{"formula": "Sc2Rh3Sn2", "sg": "R3m", "xc": "DFT-r2SCAN", "remark": "metallic, and in good metals electrons carry most of the heat", "bulk modulus divided by modulus of rigidity": 2.04, "longitudinal elastic wave velocity (v_l) [km/s]": 5.34, "shear sound velocity [km/s]": 2.91, "mean sound velocity v_m [km/s]": 3.24, "Θ_D [K]": 367, "theoretical minimum κ_L [W/m·K]": 0.90}
{"formula": "Sc2Co2Al", "sg": "Immm", "xc": "DFT-r2SCAN", "remark": "metallic, and in good metals electrons carry most of the heat", "bulk modulus divided by modulus of rigidity": 2.39, "longitudinal elastic wave velocity (v_l) [km/s]": 5.98, "shear sound velocity [km/s]": 3.10, "mean sound velocity v_m [km/s]": 3.47, "Θ_D [K]": 411, "theoretical minimum κ_L [W/m·K]": 1.1}
{"formula": "Y2Cr2Si2C", "sg": "C2/m", "xc": "DFT-r2SCAN", "remark": "metallic, and in good metals electrons carry most of the heat", "bulk modulus divided by modulus of rigidity": 1.35, "longitudinal elastic wave velocity (v_l) [km/s]": 6.48, "shear sound velocity [km/s]": 3.95, "mean sound velocity v_m [km/s]": 4.37, "Θ_D [K]": 509, "theoretical minimum κ_L [W/m·K]": 1.2}
{"formula": "Fr2HgCl4", "sg": "I4/mmm", "xc": "r²SCAN+rVV10", "bulk modulus divided by modulus of rigidity": 4.01, "longitudinal elastic wave velocity (v_l) [km/s]": 2.27, "shear sound velocity [km/s]": 0.98, "mean sound velocity v_m [km/s]": 1.11, "Θ_D [K]": 101, "theoretical minimum κ_L [W/m·K]": 0.22}
{"formula": "Pb2V3O9", "sg": "P1", "xc": "r²SCAN+U", "bulk modulus divided by modulus of rigidity": 1.86, "longitudinal elastic wave velocity (v_l) [km/s]": 4.13, "shear sound velocity [km/s]": 2.31, "mean sound velocity v_m [km/s]": 2.57, "Θ_D [K]": 321, "theoretical minimum κ_L [W/m·K]": 0.85}
{"formula": "tetragonal CaRu2B2 (calcium ruthenium boride)", "sg": "I4/mmm, tetragonal", "xc": "DFT-r2SCAN", "remark": "metallic, and in good metals electrons carry most of the heat", "bulk modulus divided by modulus of rigidity": 2.18, "longitudinal elastic wave velocity (v_l) [km/s]": 5.49, "shear sound velocity [km/s]": 2.93, "mean sound velocity v_m [km/s]": 3.27, "Θ_D [K]": 390, "theoretical minimum κ_L [W/m·K]": 1.0}
{"formula": "orthorhombic Mn2CoRu intermetallic", "sg": "Imm2, orthorhombic", "xc": "DFT-r2SCAN", "remark": "metallic, and in good metals electrons carry most of the heat", "bulk modulus divided by modulus of rigidity": 2.19, "longitudinal elastic wave velocity (v_l) [km/s]": 5.40, "shear sound velocity [km/s]": 2.88, "mean sound velocity v_m [km/s]": 3.22, "Θ_D [K]": 407, "theoretical minimum κ_L [W/m·K]": 1.1}
{"formula": "alpha-Cu2P2O7", "xc": "DFT-r2SCAN", "bulk modulus divided by modulus of rigidity": 1.91, "longitudinal elastic wave velocity (v_l) [km/s]": 6.23, "shear sound velocity [km/s]": 3.46, "mean sound velocity v_m [km/s]": 3.85, "Θ_D [K]": 513, "theoretical minimum κ_L [W/m·K]": 1.5}